HSE06 hybrid DFT predicts that I on N's site in amorphous Si3N4 (mean over sites) (remark: this method failed its lab check in oxides; a learned potential made the glass; the carrier often lies away from the defect) has a (2+/+) level relative to the valence band maximum of 1.73 eV, a (2+/+) level's depth below the conduction band minimum of 2.48 eV, a (+/0) level relative to the valence band maximum of 1.22 eV, a (+/0) level's depth below the conduction band minimum of 2.99 eV, a (0/-) level relative to the valence band maximum of 2.86 eV and a (0/-) level's depth below the conduction band minimum of 1.35 eV.
HSE06 hybrid DFT gives the point defect Na_Ta in melt-quenched amorphous tantalum-oxygen (28.6 at.% Ta and 71.4 at.% O) (site average) (remark: this method failed its lab check; a learned potential made the glass) a (2-/3-) level relative to the valence band maximum of 2.53 eV, a (2-/3-) level's depth below the conduction band minimum of 2.35 eV, a (3-/4-) level relative to the valence band maximum of 1.73 eV, a (3-/4-) level's depth below the conduction band minimum of 3.15 eV, a (2-/4-) level relative to the valence band maximum of 2.13 eV and a (2-/4-) level's depth below the conduction band minimum of 2.75 eV.
HSE06 hybrid DFT gives V on In's site in amorphous In2O3 (mean over sites) (remark: this method failed its lab check; a learned potential made the glass) a (2+/+) level relative to the valence band maximum of 1.94 eV and a (2+/+) level's depth below the conduction band minimum of 0.18 eV.
r2SCAN meta-GGA predicts that the point defect Sc_Ti in melt-quenched amorphous titanium-oxygen (33.3 at.% Ti and 66.7 at.% O) (site average) (remark: the same calculation in HSE06 failed its lab check; a learned potential made the glass) has a (0/-) level relative to the valence band maximum of 0.49 eV.
r2SCAN meta-GGA gives Ti on Ge's site in amorphous GeO2 (mean over sites) (remark: the same calculation in HSE06 failed its lab check; a learned potential made the glass; only 3 of 6 sites gave a value) a (0/2-) level relative to the valence band maximum of 4.10 eV.
HSE06 hybrid DFT gives holes trapped by the film itself in melt-quenched amorphous aluminum-magnesium-oxygen (28.6 at.% Al, 14.3 at.% Mg and 57.1 at.% O) (site average) (remark: this method failed its lab check; a learned potential made the glass) a (2+/+) level relative to the valence band maximum of 0.80 eV, a (2+/+) level's depth below the conduction band minimum of 4.38 eV, a (+/0) level relative to the valence band maximum of 0.69 eV, a (+/0) level's depth below the conduction band minimum of 4.48 eV, a (2+/0) level relative to the valence band maximum of 0.75 eV and a (2+/0) level's depth below the conduction band minimum of 4.43 eV.
r2SCAN meta-GGA gives the point defect Mg_Al in melt-quenched amorphous aluminum-nitrogen (50 at.% Al and 50 at.% N) (site average) (remark: the same calculation in HSE06 failed its lab check in oxides; a learned potential made the glass) a (0/-) level relative to the valence band maximum of 0.38 eV.
r2SCAN meta-GGA gives the point defect Pd_Zr in melt-quenched amorphous zirconium-oxygen (33.3 at.% Zr and 66.7 at.% O) (site average) (remark: the same calculation in HSE06 failed its lab check; a learned potential made the glass) a (0/2-) level relative to the valence band maximum of 1.38 eV and a (2-/4-) level relative to the valence band maximum of 2.90 eV.